Calculated properties

Q: What does PET-OMat-S (machine-learned potential) give for IrMnMoTa [P42/mmc]?
A: The energy difference ΔE with respect to the F-43m ordered configuration is -22.07 meV/atom.